Al2O3/In0.5Ga0.5As(110) with Ga_As near the interface, IF 1, upper (110) In0.5Ga0.5As face against Al2O3, depth 3.1 Å in In0.5Ga0.5As, NN: 2 Ga, 2 In / r²SCAN (remark: one site in one model; one charge is only metastable; the same calculation in HSE06 missed its lab check) / E(+2/+1) − EV, with EV of In0.5Ga0.5As -0.18 eV / E(+2/0) − EV, with EV of In0.5Ga0.5As -0.26 eV / E(+1/0) − EV, with EV of In0.5Ga0.5As -0.33 eV / E(0/-1) − EV, with EV of In0.5Ga0.5As 0.61 eV / E(0/-2) − EV, with EV of In0.5Ga0.5As 0.58 eV / E(-1/-2) − EV, with EV of In0.5Ga0.5As 0.55 eV